We ran LAK on r2SCAN geometries on the metal atom (of those within 4 Å) whose 1s level changes most at interstitial H (charge +1) in amorphous InGaZnO4 (remark: such values missed their lab check, which had only other elements; a learned potential made the glass; some sites include a lasting rearrangement of the glass) and found that its ¹¹⁵In C_Q magnitude (mean of 11 In sites) is 250 MHz, its min. absolute ¹¹⁵In QCC (C_Q, 11 In sites) is 204 MHz, its max. absolute ¹¹⁵In QCC (C_Q, 11 In sites) is 337 MHz, its spread (1 s.d.) in the absolute value of the nuclear quadrupole coupling constant C_Q of ¹¹⁵In among 11 sites where the atom is indium is 37 MHz, its site-averaged magnitude of C_Q for ¹¹⁵In coordinated to 5 O (7 sites) is 246 MHz and its site-averaged magnitude of C_Q for ¹¹⁵In coordinated to 6 O (4 sites) is 257 MHz.